DFT (r2SCAN) predicts that a Ga atom (bonded to 4 O at 1.79 to 1.89 Å) in underdense amorphous InGaZnO<sub>4</sub> of density 5.24 g/cm³ (quenched, defect-free, sample ID 8) (remark: such values missed their lab check; a learned potential made the glass) has a quadrupole coupling C_Q of ⁷¹Ga of 18.4 MHz and a field-gradient asymmetry η of 0.78.